DFT results

formula; theory; remark; forward activation barrier from the adsorbed reactant [eV]
elementary step Al(CH3CH(CH2)CH3)(ads) → Al(ads) + CH3CH(CH2)CH3(ads) on the mixed Al/Ni-terminated NiAl(110) surface; r2SCAN+rVV10//rev-vdW-DF2; "the same calculation in rev-vdW-DF2 missed its lab check; the saddle has no imaginary mode on a rigid slab"; 1.65